| crystal | symmetry | method | result |
|---|---|---|---|
| FeHfCl$_6$ | C2/c | r2SCAN+U+rVV10 | electron m* (∥ b) 4.5 m₀; electron m* (∥ a) 5.8 m₀ |
| HgZnTe$_2$ | Pmn2$_1$ | r2SCAN+rVV10 | number of 5p electrons per tellurium atom in filled states 4.9; band center ε_5p − E$_{VBM}$ of occupied Te states -2.65 eV |
| RbLiPb$_2$Br$_6$ | R3 | r2SCAN+rVV10 | conduction-band density-of-states effective mass 2.6 m₀; conduction band effective density of states N$_c$ at 300 K 1e+20 cm⁻³; energy separation to the next conduction band 0.09 eV; hole eff. mass 0.69 m₀; valence band DOS mass 0.65 m₀; valence-band effective DOS at 300 K 1.3e+19 cm⁻³ |
| Rb2TbYS4 | P2/m | r2SCAN+rVV10 | shortest Y–S bond length 2.76 Å; shortest Tb–S bond length 2.77 Å; shortest Rb–S bond length 3.30 Å |
| TaPtSi | P$\bar{6}$2m | r2SCAN meta-GGA | Fermi-level density of states g(E$_F$) in the presence of SOC 0.52 per eV per atom; SOC-corrected cohesive energy 6.46 eV/atom |
| UPtAl | P$\bar{6}$2m | r2SCAN meta-GGA | electronic density of states at the Fermi level N(E$_F$) 0.57 per eV per atom |
| CsK2TaPo4 | I-42m | r2SCAN+rVV10 | magnitude of C$_Q$(K) 2.91 MHz; K NQR frequency ν$_{NQR}$ (highest line) 1.48 MHz; main component V$_{zz}$ of the EFG tensor at Ta -0.31 ×10²¹ V/m²; Ta quadrupolar asymmetry parameter η$_Q$ 0.00; magnitude of C$_Q$(Ta) 23.9 MHz; Ta NQR frequency ν$_{NQR}$ (highest line) 5.13 MHz |
| V4Pt2CN | P-3m1 | r2SCAN meta-GGA | mean net atomic charge of V from Bader analysis 1.38 e; mean net atomic charge of Pt from Bader analysis -1.00 e; mean net atomic charge of C from Bader analysis -1.78 e; mean net atomic charge of N from Bader analysis -1.75 e |